Simulation summary

At the r2SCAN+rVV10 level, Pm-3m CoAl(110) on Fm-3m Cu(110), fit 2 shows a W_sep of 3.37 J/m2, a shortest nearest-neighbour distance across the interface of 2.36 Å and a work function difference (CoAl minus Cu) of 0.397 eV.

According to r2SCAN+rVV10, GaSe(0001) [P6_3/mmc] on MgTiO3(0001) [R-3] has a W_sep of 0.369 J/m2, a shortest nearest-neighbour distance across the interface of 2.85 Å and an interface dipole barrier of 0.201 eV.

According to r2SCAN+rVV10, Mg3NF3(100) [Pm-3m] on MgI2(0001) [P-3m1] has a W_sep of 0.226 J/m2, a shortest nearest-neighbour distance across the interface of 3.20 Å and an interface dipole barrier of 0.0150 eV.

According to r2SCAN+rVV10, Na(110) [Im-3m] on BaPd(010) [Cmcm], lattice match 2 has a W_sep of 0.408 J/m2, a shortest nearest-neighbour distance across the interface of 3.11 Å and a work function difference (Na minus BaPd) of 0.763 eV.

According to r2SCAN+rVV10, LuRh2(111) [Fd-3m] on LiPd(10-10) [P-6m2] has a W_sep of 3.37 J/m2, a shortest nearest-neighbour distance across the interface of 2.50 Å and a work function difference (LuRh2 minus LiPd) of -0.766 eV.

At the r2SCAN+rVV10 level, MoP(10-10) [P-6m2] on CoF2(110) [P4_2/mnm] (remark: this method failed a lab check: work of separation) shows a W_sep of 0.616 J/m2.

At the r2SCAN+rVV10 level, Fm-3m Al(111) on Fm-3m Na2S(111) (remark: this method failed a lab check: work of separation) shows a W_sep of 0.385 J/m2.

At the r2SCAN+rVV10 level, Pt(110) [Fm-3m] on Bi2O2S(021) [Pnnm] (remark: this method failed a lab check: work of separation) shows a W_sep of 1.66 J/m2.